When lead replacing bismuth (Pb_Bi) in rhombohedral Bi₂Te₃ is calculated with hybrid DFT (HSE06), the dNN(Pb–Te) at q = -1 is 3.15 Å and the displacement of Pb from the lattice site in charge state -1 is 0.02 Å.
We ran hybrid DFT (HSE06) on lead replacing bismuth (Pb_Bi) in BiSbTe₃ [P2/m, monoclinic] (chemically ordered alloy) and found that its dNN(Pb–Te) at q = -1 is 3.14 Å and its displacement of Pb from the lattice site in charge state -1 is 0.04 Å.